Calculated properties

Compound, Space group, Case, Method, Remark, Result
aluminum–tantalum neutral-atom pair in isolation, -, "lowest electronic state found, head-on collision, by centre-of-mass energy", scalar-relativistic LDA, not checked against measurements, distance of closest approach (at 300 eV) 0.775 Å; distance of closest approach (at 1000 eV) 0.549 Å; distance of closest approach (at 3000 eV) 0.3812 Å
zinc-blende SiGe, No. 216, "Na interstitial, an ordered alloy, in the lowest form on its migration path", DFT-HSE06, not checked against measurements, "relaxation volume (charge +1, Fermi level at the valence band top) 15.9 Å³; relaxation volume (charge +1, Fermi level at the conduction band bottom) 13.1 Å³"
alpha-quartz SiO2, P3221, "Hf on Si's site next to interstitial O, charge -1, spin 1/2, about C1 symmetry", r2SCAN on HSE06 geometries, -, net spin on all the Hf atoms -0.02 electrons; net spin on all the O atoms 1.03 electrons; net spin on all the Si atoms -0.01 electrons
"copper (110) (clean starting surface, added chlorine coverage 2.8 nm⁻²)", -, "recoil ejection of Cl from the surface, kick along the outward normal to the Cl atom, which has 2 Cl-Cu bonds to the surface and is outermost, 0.72 nm² cell at 0 K", DFT-r2SCAN, this method missed its lab check on differences between elements' cohesive energies, frozen-atom removal energy (to take neutral Cl far away with every atom frozen) 3.73 eV
tetragonal (P42/nmc) Hf0.5Zr0.5O2 with Ga on 6.25% of the cation sites and compensating vacancies on 1.56% of the O sites, -, "clamped to the polar phase's (111) plane at +2% biaxial strain, in its own lowest orientation, one quasi-random Hf15Zr15Ga2O63 cell", DFT-PBEsol, "the same calculation in r2SCAN+rVV10 missed its lab check; the tetragonal cell is distorted, and is tetragonal only on average", energy relative to the polar Pca21 film 4.3 meV per formula unit
V_O near the a-SiO2/a-InGaZnO4 interface, -, "5.6 Å into the amorphous SiO2 from interface 1, at a site bonded to 2 Si, Fermi level at the VBM of amorphous InGaZnO4, against O2 molecules", DFT-r2SCAN, one site in one model; not checked against measurements, formation energy (charge 0) 5.70 eV
amorphous oxide of In and Ga in the atomic ratio 3:1, -, "In atom (with a share of the trapped electrons; neighbours O at 2.12, 2.12, 2.20 and 2.30 Å; nearest metal In at 2.84 Å; 4.92 Å from the defect) at interstitial H (charge -1; as a hydroxyl; nearest metals In at 2.6 Å, In at 2.7 Å, In at 2.8 Å, In at 2.9 Å and In at 3.1 Å)", DFT-r2SCAN, "not checked against measurements; a learned potential made the glass; it may ionize in a larger cell; metals trap two of the electrons, and in HSE06 such forms are almost never as stable as charge +1; without the cell's charged background, about 0.2 eV higher per unit of positive charge; with the core hole its sign may differ", initial-state In 1s binding-energy shift (relative to its element's mean in the defect-free film) 0.47 eV; initial-state In 1s binding-energy shift (relative to the same atom without the defect) -0.29 eV
zinc-blende GaP, F-43m, "V on Ga's site, neutral, 2 unpaired electrons, 1e20 defects/cm³", PBEsol (partly with r2SCAN force constants) + T-matrix and Boltzmann transport, "the same calculation in r2SCAN missed its lab check; leaves out scattering by the defect's spin or reorientation; from a small supercell, whose images affect the defect strongly", mean phonon-defect scattering rate (0.5 THz) 0.012 ns⁻¹; mean phonon-defect scattering rate (1 THz) 0.22 ns⁻¹; mean phonon-defect scattering rate (1.5 THz) 1.6 ns⁻¹; mean phonon-defect scattering rate (2 THz) 7.5 ns⁻¹; mean phonon-defect scattering rate (3 THz) 31 ns⁻¹
"HfO2:Y,Si (P21/c monoclinic), Y on 12.5% and Si on 6.25% of cation sites, compensating vacancies on 3.12% of O sites", -, "stress-free, one quasi-random Hf26Y4Si2O62 cell", DFT-HSE06, not checked against measurements, computed band gap (counting any defect levels) 5.38 eV
"Si dangling bond with mixed back-bonding (two C, one N) near nitrided-SiO2-covered 4H-SiC(11-20)", -, "0.6 Å into the 4H-SiC from interface 2, total charge 0, reaction: Si-H + HF → Si-F + H2", DFT-r2SCAN, one path at one site in one model; not checked against measurements, energy of the initial state relative to the neutral passivated site alone and HF in the gas 0.54 eV; energy of the transition state relative to the neutral passivated site alone and HF in the gas 1.86 eV; energy of the final state relative to the neutral passivated site alone and HF in the gas -0.16 eV; reaction energy from separated reactants to separated products -1.38 eV
one Ta atom on a substrate-free 1H-WS2 single layer with an isolated S vacancy in the upper atomic plane of S, -, -, HSE06+rVV10 on r2SCAN+rVV10 geometries, the same calculation in r2SCAN+rVV10 missed its lab check, "binding energy (at its deepest site, against the free atom, positive if bound) 6.07 eV; energy relative to the free atom (at the transition state for passing through) -1.70 eV; energy relative to an adatom on the pristine sheet (at its deepest site) -3.90 eV; energy relative to an adatom on the pristine sheet (at the transition state for passing through) 0.46 eV"
surface dissociation of adsorbed B2 to 2 adsorbed B atoms on the silicon-terminated (10-12) facet of NbSi2, -, -, harmonic transition-state theory on rev-vdW-DF2, "this method missed its lab check on barriers; the surface itself rearranges; a lower path, on which other bonds change too, may exist", "log10 of the forward rate constant in s⁻¹ (200 °C) 3.8; log10 of the forward rate constant in s⁻¹ (300 °C) 5.4; log10 of the forward rate constant in s⁻¹ (400 °C) 6.6; log10 of the backward rate constant in s⁻¹ (300 °C, per site at unit coverages) -0.9"